Q: What does r²SCAN+rVV10 give for La6GeBi2Te3 [C2/m]?
A: The DOS-weighted average of E − E_F over occupied Te 5s states is -11.97 eV, the Te 5p orbital occupancy per atom is 4.4 and the DOS-weighted average of E − E_F over occupied Te 5p states is -3.73 eV.